Simulation summary

Within optB86b-vdW, GaSb (+2% biaxial strain parallel to (001), zero out-of-plane strain) is found to have a frequency of the lowest Γ-point optical mode (negative values denote imaginary frequencies) of 204.3 1/cm.
RaPbSeO<sub>6</sub> (P312) was studied in PET-MAD-S 1.6 (machine-learned potential), where its frequency of the lowest Γ-point optical mode (negative values denote imaginary frequencies) equals 67.63 1/cm.
Y4Au3Li (P4/mmm) (-1.2% biaxial strain in the (001) plane) was studied in PET-OMat-S (machine-learned potential), where its frequency of the lowest Γ-point optical mode (negative values denote imaginary frequencies) equals 35.49 1/cm.
Within LDA, ordered Sn<sub>0.5</sub>Ge<sub>2.5</sub>Pb (Cmm2) is found to have a frequency of the lowest Γ-point optical mode (negative values denote imaginary frequencies) of 35.33 1/cm.
ScNb<sub>4</sub>Cu (P4/mmm) was studied in PBEsol, where its frequency of the lowest Γ-point optical mode (negative values denote imaginary frequencies) equals 47.92 1/cm.
SnS (P6<sub>3</sub>mc) (cell parameters taken from SnSe) was studied in rVV10, where its frequency of the lowest Γ-point optical mode (negative values denote imaginary frequencies) equals 17.01 1/cm.
Within PBEsol, Ca<sub>2</sub>AgCd (Fm-3m) is found to have a frequency of the lowest Γ-point optical mode (negative values denote imaginary frequencies) of 59.41 1/cm, an electron-phonon coupling strength λ of 0.343 and a mean free path of electrons at 300 K of 8.868 nm.
Within PBEsol, CaCo<sub>2</sub>O<sub>6</sub> (P-31m) (cell parameters taken from CaIr<sub>2</sub>O<sub>6</sub>) is found to have a frequency of the lowest Γ-point optical mode (negative values denote imaginary frequencies) of 133.7 1/cm.